DFT results

At the r2SCAN meta-GGA level, Pd2LaP2 in #139 shows a V/N of 18 Å³ per atom.
At the HSE06 hybrid DFT level, MnSrF6 in #166 shows a lowering of the HSE06 energy gap when all spins are set parallel of 0.09 eV and a HSE06 band gap in the ferromagnetic state of 5.18 eV.
According to r2SCAN meta-GGA, half-Heusler LuPtBi in F-43m has a V/N of 24 Å³ per atom.
According to r2SCAN meta-GGA, ScNa2RbF6 in #7 has a V/N of 15 Å³ per atom.